First-principles data

FeCoNi (I4mm, tetragonal) was studied in GGA-PBEsol, where its energy of formation equals 0.01 eV per atom.